Calculated properties

At the HSE06 hybrid DFT level, β-gallium oxide (3-coordinated O site linking two Ga-centered octahedra) shows an on-site force constant of O along the softest direction of 6.4 eV/Å², an on-site force constant of O along the intermediate principal axis of 15.1 eV/Å² and an O self-force constant along the stiffest principal axis of 26.9 eV/Å². At the r2SCAN+rVV10 level, wurtzite GaN co-doped with Zn (12.5% of cation sites) and Si (12.5% of cation sites) (no applied stress, one SQS realization with cell contents Ga36Zn6Si6N48, uniformly poled (one domain)) (remark: this method missed its lab check) shows a d33 of 2.6 pm/V, a d31 of -1.4 pm/V, a d15 of -3.2 pm/V and a piezoelectric strain coefficient d33,f of a laterally clamped film, along c of 1.88 pm/V. According to rev-vdW-DF2, B in place of one Cu atom 3.6 Å below the Cu(100) surface has a height of B relative to the top atomic plane of the clean surface of -3.54 angstrom, a B offset from the lattice site of 0.44 angstrom, a closest boron–copper contact distance of 2.23 angstrom, a net charge on boron (Bader partitioning) of -0.26 e and a maximum displacement of the host atoms of 0.18 angstrom. According to RPBE//rev-vdW-DF2, TaBr* + NH* formation from Ta(NH)Br* on the (10-11) plane of ε-TaN with a terminating N layer (remark: the saddle has no imaginary mode on a rigid slab) has an activation energy (E_a) relative to the adsorbed reactant state of 0.93 eV. According to HSE06 hybrid DFT, a B_Si center in beta-silicon nitride (net spin moment: 1 μB for charge 0, 0 μB for charge -1) (remark: from an extrapolated curve; such values missed their lab check) has a ΔE_rel at q = 0, initial geometry q = -1 of 0.73 eV and a mean number of phonons emitted (Huang–Rhys factor) on relaxing in charge state 0 from the charge -1 geometry of 11. At the r2SCAN+rVV10//rev-vdW-DF2 level, the reaction Ir(Cp)* → Ir(cyclo[CCHCHCHCH])* + H* on Ir(111) (remark: the same calculation in rev-vdW-DF2 missed its lab check) shows an activation energy (E_a) relative to the adsorbed reactant state of 1.45 eV. According to LDA on r2SCAN+rVV10 geometries, a free-standing (110) film of 4 cation layers cut from cubic (fluorite, Fm-3m) CeO2 (bare) (remark: not checked against measurements) has a surface formation energy (mean of both faces) of 1.3 J m-2, an energy relative to the bulk cubic (fluorite, Fm-3m) phase of 849.2 meV per cation and an abs. face-to-face vacuum-level offset of 0.00 eV. According to r2SCAN meta-GGA, an O atom (bonded to 3 Ga and 1 Zn; to 2 Ga and 1 Zn without the defect; 3.27 Å from the defect) at an O vacancy holding one H (charge -1; as H on metal; the missing O was bonded to 3 Ga; nearest metals In at 1.6 Å, Zn at 1.7 Å, In at 2.6 Å, Ga at 2.7 Å and Zn at 3.9 Å) in a-InGaZnO (In:Ga:Zn = 1:2:1) (remark: not checked against measurements; a learned potential made the glass; metals trap two of the electrons, and in HSE06 such forms are almost never as stable as charge +1; without the cell's charged background, about 0.2 eV higher per unit of positive charge; with the core hole its sign may differ) has an initial-state ΔBE(O 1s) vs. the O mean in the defect-free film of 0.19 eV and an O 1s binding energy shift in the initial-state approximation, relative to the same atom without the defect of 0.74 eV. According to HISS, O-vacancy defect near the interface of an amorphous HfO2 film on amorphous In3GaZn2O8 (0.7 Å from interface 2 in a-In3GaZn2O8, coordinated by 1 Hf and 3 In, E_F at the a-In3GaZn2O8 VBM, chemical potential referenced to O2 molecules) (remark: one site in one model; not checked against measurements) has an E_f (q = +1) of 1.32 eV and an E_f (q = 0) of 4.00 eV. According to HISS, regular Hf-O bond near the a-HfO2/a-InGaZnO4 interface (2.3 Å into the amorphous HfO2 from interface 1, total charge 0, reaction: Hf-O + H2 → Hf-H + H-O) (remark: one path at one site in one model; not checked against measurements) has an energy of the initial state with respect to the neutral site plus free H2 of 1.30 eV, a ΔE_TS vs. neutral site + H2(g) of 1.75 eV and an E_FS relative to neutral site + H2(g) of 1.23 eV. According to a collision-limit estimate on ωB97M-V//PBE0-D3(BJ), the gas-phase reaction MoMeF5 → MoF5 + Me (remark: not checked against measurements) has a log₁₀ of the upper-bound high-pressure-limit rate coefficient in s⁻¹ at 200 °C of 8.1, a log₁₀ of the upper-bound high-pressure-limit rate coefficient in s⁻¹ at 300 °C of 10.0 and a log₁₀ of the upper-bound high-pressure-limit rate coefficient in s⁻¹ at 400 °C of 11.3. According to HISS + transition-state theory with a kT/h prefactor, a Si dangling bond (backed by three Si, a centre of the Pb family) near the interface of SiO2 on Si(110) (0.9 Å into the Si from interface 1, total charge 0, reaction: Si• + HCl → Si-Cl + H) (remark: one path at one site in one model; the released atom ends up bonded, not free; not checked against measurements) has a log₁₀ of the forward reaction rate (s⁻¹) including zero-point energy at 125 °C of 10.8, a log₁₀ of the forward reaction rate (s⁻¹) including zero-point energy at 400 °C of 11.9, a log10 of the reverse-reaction rate per second with zero-point vibrational energy correction, 125 °C of -1.7 and a log10 of the reverse-reaction rate per second with zero-point vibrational energy correction, 400 °C of 4.5. At the HSE06 ΔSCF on r2SCAN geometries level, a H_i center in α-quartz germanium dioxide (charge +1, atom: Ge with 4 O at 1.72 to 1.90 Å, 2.4 Å from the defect) (remark: such values missed their lab check) shows a Ge 2p binding energy shift with respect to the pristine bulk of 1.36 eV. At the r2SCAN meta-GGA level, polar orthorhombic (Pca21) HfO2 with Mn on 3.12% of the cation sites and compensating vacancies on 1.56% of the O sites (stress-free, one quasi-random Hf31MnO63 cell, uniform polarization reversal through the tetragonal structure) (remark: not checked against measurements) shows a polarization switching barrier of 71.8 meV per formula unit, an energy offset of the reversed-polarization state from the starting state, without dopant migration of 10.8 meV per formula unit and a spontaneous polarization P_s (half the switched charge along c) of 48.5 μC cm⁻². At the scalar-relativistic r2SCAN level, an isolated system of one neutral antimony atom and one neutral thallium atom (lowest state found, repulsive part of V(R), classical collision of moving Sb with stationary Tl, lab-frame projectile energy) (remark: not checked against measurements) shows a S_n at 160 eV of 439 eV Å², a S_n at 479 eV of 878 eV Å², a S_n at 1596 eV of 1710 eV Å² and a S_n at 4787 eV of 2870 eV Å². At the r2SCAN + T-matrix and Boltzmann transport level, Fe on B's site in BN [F-43m] (neutral, 5 unpaired electrons, 1e20 defects/cm³) (remark: this method missed its lab check; leaves out scattering by the defect's spin or reorientation) shows a LTC at 300 K with a 20 nm boundary MFP of 55.7 W/mK, a LTC at 300 K with a 100 nm boundary MFP of 132 W/mK and a LTC at 300 K with a 1000 nm boundary MFP of 223 W/mK. At the PBEsol + Kubo-Greenwood level, N atoms randomly occupying interstitial sites in molybdenum disilicide [I4/mmm, #139] (c = 12.2/100 per lattice site, no phonons, direction-averaged) (remark: not checked against measurements; the true value may be far higher, owing to localization; the host has few or slow carriers, so it may be off severalfold; not fully relaxed) shows a residual (zero-temperature) resistivity of 639 μΩ cm and a specific residual resistivity of the defects ρ_0/c of 53 μΩ cm per % of sites. At the LAK on r2SCAN geometries level, an O atom (bonded to 2 In and 1 Zn; 2.40 Å from the defect) at an O vacancy (charge +2; the missing O was bonded to 2 In, 1 Ga and 1 Zn; nearest metals Zn at 1.9 Å, Ga at 2.0 Å, In at 2.4 Å, In at 2.6 Å and Ga at 3.3 Å) in a-InGaZnO (In:Ga:Zn = 2:1:2) (remark: such values missed their lab check; a learned potential made the glass) shows an oxygen-17 quadrupolar coupling C_Q of -4.92 MHz. According to r2SCAN+rVV10, Ce-alloyed polar Pca2₁ ZrO2 with Ce on 12.5% of cation sites (Zr28Ce4O64 SQS (one configuration), (111) film, in-plane strain -2% biaxial, single domain, long axis labelled 1, polarization axis labelled 3 with its sense taken from the fluorite parent) (remark: not checked against measurements) has an elastic stiffness coefficient c44 (Voigt notation) of 81 GPa, an elastic stiffness coefficient c55 (Voigt notation) of 83 GPa and an elastic stiffness coefficient c66 (Voigt notation) of 118 GPa. According to ωB97M-V/C-PCM//B3LYP-D4 with no outer waters, the aqueous equilibrium [BiF(H2O)7]²⁺ + F⁻ ⇌ [BiF2(H2O)5]⁺ + 2 H2O (remark: the same calculation in ωB97M-V/SMD missed its lab check) has a log10 K_assoc at T = 25 °C of 22.3. At the r2SCAN+rVV10 on rev-vdW-DF2 geometries level, an ordered monolayer of the silanetriol C11H24O3Si (O-H* + R-Si(OH)3 → O-Si(OH)2R* + H2O, R = undec-10-enyl) on (0001) plane of low quartz (α-SiO2) with a silanol number of 9.7 OH/nm² (all geminal) (remark: not checked against measurements; the silanes aren't cross-linked; a small difference, which magnifies errors; at one density or more, includes a rearrangement of the surface) shows a reaction energy per additional molecule as coverage goes from 3.25 to 4.87 nm⁻² (negative if favourable) of -1.7 eV. According to r2SCAN on r2SCAN+rVV10 geometries, a Si atom (bonded to H, 2 O and C) of gaseous diethoxy(methyl)silane (SiHMe(OEt)2) (isolated molecule) has an atoms-in-molecules (AIM) charge on Si in the ground state of 2.97 e and a Bader charge of Si with the core hole (hole charge included) of 2.62 e. According to HISS, Si on Ga's site next to a vacancy of N in wurtzite GaN [P63mc] (net spin 1 μB at charge +3 and 0 μB at charge +2, in a metastable form at charge +3) (remark: one charge is never the lowest (negative U); the pair isn't bound at some charges; this method missed its lab check) has a (+3/+2) thermodynamic transition level above the valence band edge of 0.56 eV and a (+3/+2) thermodynamic transition level below the conduction band edge of 3.50 eV. At the HSE06-D3(BJ)//r2SCAN+rVV10 level, a full inhibitor layer of phenol (bound by phenol + OH* → C6H5O* + H2O) on amorphous Al2O3 with 7.2 OH per 100 Å² of surface (1.11 nm² supercell, coverage of 3.6 molecules/nm²) (remark: r2SCAN+rVV10 missed its lab check on layers' densities and losses; one patch of a glass that a learned potential made; the slab has a lower form) shows an average reaction energy per molecule of -0.52 eV and a reaction energy for reinstating the most weakly bound molecule in the layer of -0.42 eV. At the B2GP-PLYP-D3(BJ)//ωB97X-D3(BJ) level, the electron-induced ion-pair dissociation of gaseous V(SiH3)3 into SiH3⁻ and rearranged V(SiH3)2⁺ (remark: not checked against measurements; spin-contaminated) shows a thermodynamic threshold energy at 0 K of 6.05 eV. At the r2SCAN+rVV10 level, benzotriazole adsorbed on Si0.5Ge0.5(100)-(2×1), with one H on each dimer atom (coverage 0.82 × 10¹⁴ cm⁻², molecular state) (remark: not checked against measurements; one random arrangement of the alloy) shows an adsorption energy, defined as E(adsorbate/surface) − E(surface) − E(free adsorbate) of -0.43 eV. At the r2SCAN+rVV10 level, polar Pca2₁ Hf0.5Zr0.5O2 containing Ca on 3.12% of cation sites together with compensating O-site vacancies on 1.56% of O sites (biaxially strained (-2%) (001) film, single Zr16Hf15CaO63 SQS, coherent polarization reversal by exchange of the polar and nonpolar spacer layers) shows a volume per cation site (TS) of 32.76 Å³ and a theoretical band gap (at the transition state) of 4.3 eV. At the ωB97M-V//PBE0-D3(BJ) level, the gas-phase reaction Te(OMe)2 + NH3 → Te(NH2)(OMe) + MeOH (remark: not checked against measurements; the barrier from the reactants' complex may be much higher) shows a one-step enthalpic barrier at 298 K, measured from the isolated reactants of 72.5 kJ mol⁻¹, a Gibbs free energy of activation at 298 K and 1 bar (one step, relative to separated reactants) of 120 kJ mol⁻¹, a Gibbs free energy of activation at 500 K and 1 bar (one step, relative to separated reactants) of 152 kJ mol⁻¹ and a Gibbs free energy of activation at 700 K and 1 bar (one step, relative to separated reactants) of 182 kJ mol⁻¹. At the r2SCAN+rVV10 on rev-vdW-DF2 geometries level, an ordered monolayer of the phosphonic acid C4H11O3P (R-PO(OH)2 → RPO3H* + H*, R = butyl, H* on a surface anion) on clean Cu2O(111) (packing density 3.23 molecules/nm², 1 per supercell) (remark: not checked against measurements; a non-stoichiometric surface may be more stable; includes a rearrangement of the surface) shows a reaction energy per molecule relative to the uncoated surface and gas-phase molecules (negative = favorable) of -2.62 eV. According to CCSD(T) with measured sublimation enthalpies and rev-vdW-DF2's formation energy of the solid, the reaction IrCp(CO)2(g) + 2 Al(C2H5)3(g) → IrAl(s) + AlCp(g) + 3 C2H4(g) + 3 C2H6(g) + 2 CO(g) has a reaction enthalpy at 298 K of 0.10 eV. At the RPBE//rev-vdW-DF2 level, CH3C(CH)(O)C(CH)CH2/Ru(10-11) (remark: the same calculation in rev-vdW-DF2 missed its lab check) shows a ΔE_f (vs. CH4(g), H2O(g), H2(g)) of 7.55 eV. At the r2SCAN+rVV10 level, wurtzite AlN co-doped with Ca (16.7% of cation sites) and Si (16.7% of cation sites) ((0001) film, 0% epitaxial strain, one Al32Ca8Si8N48 SQS supercell, single-domain state) (remark: not checked against measurements) shows a piezoelectric modulus e33 of 1.04 C m⁻², a piezoelectric modulus e31 of -0.58 C m⁻², a piezoelectric modulus e15 of -0.36 C m⁻² and a piezoelectric modulus e31,f of a laterally clamped film of -0.93 C m⁻².